DFT results

| Compound | Space group | Method | DOS within ~0.2 eV of EF [states/eV per atom] |
|---|---|---|---|
| Ag1 Al2 Ba1 Ge1 | I4mm, #107 | BLYP | 0.261 |